First-principles data

Task: estimate the SevenNet-0 (machine-learned potential) result for Al₂CTe (R3m).
Answer: lowest zone-center optical phonon frequency (negative if imaginary) 84.54 1/cm

Task: estimate the PBE+D3(BJ) result for HfNbS₄ (P2/m).
Answer: lowest zone-center optical phonon frequency (negative if imaginary) 90.93 1/cm

Task: estimate the EAM (force field) result for Fe2Co2PtNi (P4/mmm).
Answer: lowest zone-center optical phonon frequency (negative if imaginary) 109.2 1/cm

Task: estimate the SevenNet-0 (machine-learned potential) result for TiNbN2 (P-6m2).
Answer: lowest zone-center optical phonon frequency (negative if imaginary) 164.9 1/cm